RPA, on RPBE's structures predicts that the (100) surface of Pd2Te in Pnma has a ΔE_H* (RPA) of -0.08 eV. RPA, on RPBE's structures gives the (0 1 0) facet of nickel rhodium silicide Ni3RhSi2 in Pmc21 a ΔE_H* (RPA) of -0.45 eV, an E_ads^RPA(CO) of -1.36 eV and a RPA relative adsorption energy E_ad(H) − E_ad(CO) of 0.91 eV. RPA, on RPBE's structures gives the (0001) facet of Re3Pd intermetallic in P63/mmc a ΔE_H* (RPA) of -0.89 eV, an E_ads^RPA(CO) of -1.40 eV and a RPA relative adsorption energy E_ad(H) − E_ad(CO) of 0.51 eV. the study of adsorption in the RPA (on RPBE's orbitals and r2SCAN's structures) gives the (1 0 0) facet of sodium copper phosphide Na2CuP in Cmcm (sites: 1) a ΔE_H* (RPA) of 0.78 eV. RPA, on RPBE's structures predicts that V3CAs(1 3 0) surface in Cmcm (sites: 1) has a ΔE_H* (RPA) of -0.69 eV. RPA, on RPBE's structures predicts that the (10-10) facet of hafnium rhenium silicide HfReSi in P-62m (sites: 1) has a ΔE_H* (RPA) of -1.06 eV. RPA, on RPBE's structures gives the (0 0 1) facet of strontium iridium germanide SrIr2Ge2 in I4/mmm a ΔE_H* (RPA) of -0.03 eV. the study of adsorption in the RPA (on RPBE's orbitals and r2SCAN's structures) gives Ruddlesden–Popper Ba3Sn2O7(0 0 1) surface (sites: 1) a ΔE_H* (RPA) of 0.98 eV. RPA, on RPBE's structures predicts that the (0 0 1) facet of barium gold aluminum germanide BaAuAl2Ge in I4mm (sites: 1) has a ΔE_H* (RPA) of -0.46 eV. RPA, on RPBE's structures gives the (0 0 1) facet of hafnium zirconium nitride HfZr4N4 in I4/m (sites: 1) a ΔE_H* (RPA) of -0.55 eV. RPA, on RPBE's structures gives the (1 1 1) facet of TiAuAl2 intermetallic in P4/mmm (sites: 1) a ΔE_H* (RPA) of -0.38 eV, an E_ads^RPA(OH) of -1.59 eV and a RPA relative adsorption energy E_ad(H) − E_ad(OH) of 1.21 eV. RPA, on RPBE's structures gives the (100) surface of HfZr3O in Pm-3m (sites: 1) a ΔE_H* (RPA) of -0.79 eV. RPA, on RPBE's structures gives the (0 1 0) facet of ScIn2 intermetallic in Cmmm (sites: 1) a ΔE_H* (RPA) of -0.08 eV. RPA, on RPBE's structures predicts that the (0 0 1) facet of neodymium iron silicide NdFe2Si2 in I4/mmm (sites: 1) (remark: relaxed again to a c axis 6% shorter than its try's) has a ΔE_H* (RPA) of -0.25 eV, a ΔE_N* (RPA) of 0.29 eV and an E_ads(H) − E_ads(N) (RPA) of -0.54 eV. RPA, on RPBE's structures gives the (10-11) surface of Tl3Te2 in P-3m1 (sites: 1) (remark: relaxed again to a c axis 8% longer than its try's) a ΔE_H* (RPA) of 0.41 eV. RPA, on RPBE's structures gives the (10-10) facet of lanthanum tantalum silicide LaTaSi3 in P63/mmc (sites: 1) a ΔE_H* (RPA) of -0.37 eV, a ΔE_S* (RPA) of -1.81 eV and an E_ads(H) − E_ads(S) (RPA) of 1.44 eV. RPA, on RPBE's structures predicts that the (1 1 0) facet of PmPd2Au4 intermetallic in I4/mmm has a ΔE_H* (RPA) of -0.11 eV, an E_ads^RPA(CO) of -0.82 eV and a RPA relative adsorption energy E_ad(H) − E_ad(CO) of 0.71 eV. RPA, on RPBE's structures predicts that L10 MnPd(1 0 1) surface has a ΔE_H* (RPA) of -0.22 eV. RPA, on RPBE's structures gives the (111) surface of ScPt2Cu in P4/mmm a ΔE_H* (RPA) of -0.59 eV. RPA, on RPBE's structures predicts that the (0 0 1) facet of titanium tantalum selenide TiTaSe in P4/nmm (sites: 1) has a ΔE_H* (RPA) of 1.01 eV. RPA, on RPBE's structures gives NbGeAs(0 0 1) surface in P4/nmm (sites: 1) a ΔE_H* (RPA) of 0.07 eV. RPA, on RPBE's structures gives the (001) surface of TaPd6Pt in I4/mmm a ΔE_H* (RPA) of -0.41 eV, an E_ads^RPA(CO) of -1.46 eV and a RPA relative adsorption energy E_ad(H) − E_ad(CO) of 1.05 eV. RPA, on RPBE's structures predicts that the (110) surface of VRu4Si3 in Im-3m (sites: 1) has a ΔE_H* (RPA) of -0.70 eV. RPA, on RPBE's structures predicts that the (0 1 0) facet of titanium molybdenum boride TiMoB in Cmcm (sites: 1) has a ΔE_H* (RPA) of -0.72 eV.